First-principles data

## trigonal Sb₃AsTe₂ (P3̄m1, no. 164)
r²SCAN+D4 results
mean specific surface energy of the Wulff polyhedron: 0.30 J/m2
Wulff area ratio A_{hkl}/A_total for the dominant form: 46 %
flatness of the Wulff construction: 2.22
elongation ratio of the Wulff shape: 1
equilibrium morphology sphericity: 0.83
5 nm particle formation energy: 0.037 eV/atom

## palmierite-type Sr₃(PO₄)₂
HSE06 results
calculated direct band gap: 7.57 eV
calculated band-gap energy (incl. SOC): 7.39 eV
ρ_calc: 4.49 g/cc
energy above the lowest-energy combination of other phases: -27 meV/atom
measured: density 4.53 g/cm³ (trigonal)

## monoclinic MnSn₂S₂Cl₂ (C2/m, no. 12)
r²SCAN+rVV10 results
elastic shear modulus: 10 GPa
modulus of elasticity: 28 GPa

## hexagonal Ta₂AlB₆ (P6/mmm, no. 191)
r2SCAN results
ρ_calc: 9.44 g/cc
energy above the lowest-energy combination of other phases: 110 meV/atom
cohesive energy Ec: 6.73 eV/atom
DOS(EF): 0.22 per eV per atom

## β-SO₃
HSE06 results
calculated direct band gap: 7.64 eV

## CsSc5Hf2Te12 (C2/m)
r²SCAN+rVV10 results
compression modulus: 24 GPa

## rhombohedral CdIn₂Se₃S (R3̄m, no. 166)
r²SCAN+rVV10 results
cell volume per atom: 25.4 A^3/atom

## orthorhombic Sc₂SiAs (Cmcm, no. 63), (101) facet
r2SCAN results
E_surf: 0.95 J/m2